Computed values

| crystal | symmetry | system | theory | remark | result |
|---|---|---|---|---|---|
| Co2Ni8Zn | C2/m | - | DFT-HSE06 | - | calculated bandgap energy 0.0 eV |
| LaNiGe | P4/nmm, tetragonal | (100) face, thickness t = 4.2 Å | BLYP | doubtful: it includes the strain energy of another functional's geometry | specific surface energy 0.8 J m-2 |